Computed values

SnAgRh₂ in Fm3̄m was studied in DFT (r2SCAN), where its atomic volume equals 15.9 Å³ per atom. Within r2SCAN+rVV10, Cs5Th10Ga24 in Pmm2 (remark: the magnetic order is undecided) is found to have a magnetic moment per atom of 0.02 μB/atom. Within r2SCAN+rVV10, In7AlAs8 in P213 is found to have a density of 5.43 g/cm³, an energy above the convex hull of competing phases of 3 meV per atom and a crystal binding energy relative to isolated atoms of 3.31 eV/atom. Within DFT (r2SCAN), the (001) surface plane of Zn₂Pd₃Ti in P2/m (slab: large) is found to have an O adsorption energy (r2SCAN) of 0.52 eV, a DFT-r2SCAN CO adsorption energy of -0.77 eV and a r2SCAN adsorption energy of O relative to that of CO of 1.30 eV. NaAlSi in P63/mmc was studied in DFT (r2SCAN), where its magnetic moment per atom equals 0.00 μB/atom. Within DFT (r2SCAN), the (201) surface of LiCaAlN2 in P2/m is found to have a valence band maximum below the vacuum level of 2.90 eV. Within r2SCAN+rVV10, Au₃₂AgSr₁₈ in Pmm2 is found to have a magnetic moment per atom of 0.00 μB/atom. Cu₅S₃ in C2/m (spin polarization neglected) was studied in DFT (r2SCAN), where its computed band gap equals 0.00 eV. Within DFT (r2SCAN), TaLa₂N₂S₂ in I4/mmm is found to have a shear modulus of 66 GPa and a Young's modulus of 168 GPa. Be₂Ta₃Si in Fddd was studied in DFT (r2SCAN), where its formation energy from the elements equals -0.51 eV/atom. A neutral Mg vacancy (V_Mg) in In₅TlMg₂Si₂As₂P₈ in P4̄2₁m was studied in DFT (r2SCAN), where its change in total supercell magnetisation on introducing a vacancy equals 1.01 μ_B. Within DFT (r2SCAN), WKO₃ in Cmcm is found to have a shear modulus of 59 GPa and a Young's modulus of 152 GPa. The (120) surface plane of ordered Ga₀.₂₅Al₀.₇₅Sb in Pmn2₁ was studied in r2SCAN+rVV10, where its surface formation energy equals 0.66 J/m^2. Within DFT (r2SCAN), Sc₄KAs₃Te₂ in P6₃/mmc is found to have an atomic volume of 24.7 Å³ per atom. BeZn₄HgTe₆ in P4̄2₁m was studied in r2SCAN+rVV10, where its density equals 6.12 g/cm³, its energy above the convex hull of competing phases equals 7 meV per atom and its crystal binding energy relative to isolated atoms equals 2.65 eV/atom. Al₈GaCu₃O₁₅ in P1 was studied in r2SCAN, averaged at 300 K, over all directions, where its mean hole effective mass mh* equals 3.59 m_0. Zn₂Ag₂Li₂GeSiO₈ in P2₁ was studied in hybrid DFT (HSE06), where its magnetic moment per atom equals 0.00 μB/atom. The (100) surface plane of Cr₃Te₄ in I4̄3m was studied in RPBE, where its RPBE-calculated oxygen adsorption energy ΔE_O* equals 0.64 eV, its CO adsorption energy (RPBE) equals -0.59 eV and its RPBE adsorption energy of O relative to that of CO equals 1.23 eV. Within hybrid DFT (HSE06), FeMoSi in F4̄3m is found to have a computed band gap of 0.31 eV. TlDyTe2 in R-3m was studied in hybrid DFT (HSE06) (remark: 4f levels left out), where its computed band gap equals 0.95 eV. Within DFT (r2SCAN), SnGa₄O₇ in Pmn2₁ is found to have a formation energy from the elements of -1.88 eV/atom. Within hybrid DFT (HSE06), Ca₄CN₄ in Pnma is found to have a computed direct gap Eg^dir of 2.65 eV, a density of 2.70 g/cm³ and an energy above the convex hull of competing phases of 42 meV per atom. USiSe in I4/mmm was studied in DFT (r2SCAN) (remark: the magnetic order is undecided), where its site magnetic moment (max.) equals 2.03 μ_B, its spontaneous magnetization equals 0.39 T, its magnitude of the spin polarisation P at the Fermi energy equals 67 % and its energy advantage of parallel spin alignment over the best alternative arrangement equals 2 meV per magnetic atom. Bi₂Y₂Sr₉Se₉ in C2/m (spin polarization neglected) was studied in DFT (r2SCAN), where its formation energy from the elements equals -2.09 eV/atom.